Within r2SCAN+rVV10, a B_Te center in t-tellurium is found to have a distance from the B atom to its nearest neighbour, Te (charge -1) of 2.13 Å, a displacement of the B atom from the lattice site (charge -1) of 1.15 Å, a distance from the B atom to its nearest neighbour, Te (charge -3) of 2.27 Å and a displacement of the B atom from the lattice site (charge -3) of 1.11 Å.
Within DFT-r2SCAN, Cu substituting for Al at the Σ3 (112)[1-10] symmetric tilt grain boundary in NiAl with the CsCl structure (solute replacing Al at 3.6 Å from the GB plane, coverage of 1 atom per 0.80 nm²) (remark: not checked against measurements) is found to have a segregation energy from a substitutional site in bulk NiAl (negative if bound) of -0.01 eV.
Within r2SCAN on r2SCAN+rVV10 geometries, the reaction B-O + H2O → B-OH + H-O of one molecule with one B-O bond in BSG (Si30B8O72, B:Si = 4:15) (one representative bond, r = 1.37 Å, attacked atom B (neighbors O ×3), leaving atom O (neighbors B ×1, Si ×1, bond angle 130°)) (remark: barely checked against measurements; the glass is a bond-switching model; probably about 0.2 eV too low, to judge by coupled cluster on molecules) is found to have a transition-state energy (relative to the free gas and the empty glass) of 0.97 eV.
Within PBEsol (partly with r2SCAN force constants) + T-matrix and Boltzmann transport, a Pt_C center in 4H-carborundum (4H phase, k-type C position, uncharged, defect conc. 1E20/cm3, directional avg.) (remark: the same calculation in r2SCAN missed its lab check; from a small supercell, whose images affect the defect strongly) is found to have a lattice thermal conductivity at 300 K (with only the defect's mass change) of 124 W/(m K) and a lattice thermal conductivity at 300 K (with only the defect's force-constant change) of 199 W/(m K).
the gold–lead neutral-atom pair in isolation (Φ = V/V_C, with V_C the bare-nucleus Coulomb repulsion, lowest electronic state found) was studied in scalar-relativistic r2SCAN (remark: not checked against measurements; lacks spin-orbit coupling, which matters here), where its screening function (2 Å apart) equals 3.88e-05, its screening function (2.2 Å apart) equals -3.34e-05 and its screening function (2.4 Å apart) equals -6.59e-05.
Within HSE06 on r2SCAN geometries, an extra Tl atom in organosilicate glass (SiCOH) with CH2 as a quarter of its bridges (ensemble mean over amorphous models, lowest-energy site in each) (remark: not checked against measurements; the glass is a bond-switching model) is found to have a transition level above valence band (+1/0) of 4.41 eV.
A C atom (in CH3; bonded to 3 H, and to Ga of the surface) of reacted SiMe3Cl (split into C2H6ClSi (on Ga and N) and CH3 (on Ga)) on clean GaN(10-10) slab (adsorption density 1.01 nm⁻²) was studied in HSE06 ΔSCF on r2SCAN+rVV10 geometries (remark: its lab check passed, but had no case like this; other products may be lower), where its core-level C 1s binding energy (from the vacuum level of the adsorbate-free surface, calibrated to one measured line) equals 288.43 eV.
B-substituted wurtzite GaN (16.7% cation-site substitution) ((0001) epitaxial film, biaxial strain of +2%, alloy modelled by one Ga40B8N48 SQS, spatially uniform P reversal passing through hexagonal BN-like layers) was studied in r2SCAN+rVV10, where its spontaneous polarization (half the charge switched along c) equals 137.9 μC/cm², its mean travel of the anions relative to the cations equals 1.203 Å and its effective charge of an anion over its travel equals -3.02 e.
Mo(CO) on Mo/N-terminated β-Mo2N(001) was studied in rev-vdW-DF2 (remark: this method missed its lab check), where its formation energy (against Mo(s), CH4(g), H2O(g) and H2(g)) equals 2.70 eV.
Within DFT (LDA), Ba-doped polar orthorhombic Hf0.5Zr0.5O2 (Pca2₁) with Ba on 6.25% of cation sites and charge-compensating vacancies on 3.12% of O sites (one Hf15Zr15Ba2O62 quasi-random supercell as a single-domain (001) film, equibiaxial strain of +2%, Voigt axes set with 1 on the long axis and 3 on the polarization vector counted from the fluorite structure) (remark: not checked against measurements) is found to have a piezoelectric constant d33,f of a clamped film (along its normal) of -7.40 pm/V.
A Cl atom (bonded to Al; accepting an H bond from O; one of 2 alike) of intact adsorbed AlCl3 on amorphous HfO2 bearing 6.7 OH groups per square nanometer (adsorption density 0.84 nm⁻²) was studied in r2SCAN on r2SCAN+rVV10 geometries (remark: one small patch, and a learned potential made the glass; a bond of the surface opens), where its Bader charge of Cl (ground state) equals -0.81 e, its Bader charge of Cl (with the core hole, counting its charge) equals 0.02 e and its adsorbate's gain of Bader electrons with the core hole (which overstates the charge transfer) equals 0.11.
Within HSE06 on r2SCAN geometries, an In atom (neighbours O at 2.05, 2.12, 2.15 and 2.35 Å; nearest metal In at 3.25 Å; 1.46 Å from the defect) with the most spin in its sphere at an O vacancy (charge +1; the missing O was bonded to 3 In; nearest metals In at 1.5 Å, In at 1.9 Å, In at 3.4 Å, Zn at 3.5 Å and In at 3.5 Å) in amorphous indium-zinc oxide (2:1 In:Zn) (remark: not checked against measurements; a learned potential made the glass; it may ionize in a larger cell; this method's Ga and In couplings were 30 to 70% too small in two measured radicals; the isotropic part lacks core polarization; this form is never the stable one in HSE06) is found to have an isotropic ¹¹⁵In hyperfine coupling of 2457 MHz, a principal ¹¹⁵In hyperfine value (smallest in size) of 2373 MHz, a principal ¹¹⁵In hyperfine value (middle in size) of 2378 MHz and a principal ¹¹⁵In hyperfine value (largest in size) of 2620 MHz.
A recoiling O atom in aluminium oxide (Al2O3) (corundum lattice, primary knock-on atom with 4 bonds to Al, 190-atom simulation cell at 0 K, initial velocity along [-0.23 1 -0.77 0.51], 55° off the direction of a bond partner, impact parameter 0.7 Å for the O atom 2.6 Å ahead, one run at a recoil energy of 39.1 eV) was studied in HSE06 on r2SCAN geometries (remark: not checked against measurements), where its potential energy over the perfect crystal's (at the trajectory's highest frame) equals 29.80 eV.
Within scalar-relativistic LDA, an isolated pair of neutral He and Tc atoms (lowest electronic state found, head-on collision, by centre-of-mass energy) (remark: not checked against measurements) is found to have a distance of closest approach (at 1 eV) of 1.569 Å, a distance of closest approach (at 3 eV) of 1.311 Å, a distance of closest approach (at 10 eV) of 1.084 Å, a distance of closest approach (at 30 eV) of 0.865 Å, a distance of closest approach (at 100 eV) of 0.628 Å and a distance of closest approach (at 300 eV) of 0.4412 Å.
The reaction SiMe3(NMe2) → SiMe3* + NMe2* (SiMe3(NMe2) = (dimethylamino)trimethylsilane) on TiC (100), bare (lateral cell area 1.21 nm², under 10 Pa of gas) was studied in transition-state theory on r2SCAN+rVV10 (remark: this method missed its lab check on sticking probabilities; the product can fall back, so it assumes a further step that takes 1 s), where its log10 of the net rate per site in s⁻¹, ignoring competing reactions (150 °C) equals -9.1, its log10 of the net rate per site in s⁻¹, ignoring competing reactions (250 °C) equals -8.2, its log10 of the net rate per site in s⁻¹, ignoring competing reactions (350 °C) equals -7.9 and its log10 of the net rate per site in s⁻¹, ignoring competing reactions (450 °C) equals -8.9.
The reaction 1/2 F2(g) → F(surface) on initially unpassivated, dimerized germanium (100) in the buckled p(2×2) structure, after adsorbing 3.1 fluorine atoms per nm² (1.28 nm² surface cell) was studied in RPBE//r2SCAN+rVV10 (remark: r2SCAN+rVV10 missed its lab check on metals), where its mean reaction energy (from zero up to this coverage) equals -3.34 eV and its mean reaction energy (from 1.6 per nm² up to this coverage) equals -3.30 eV.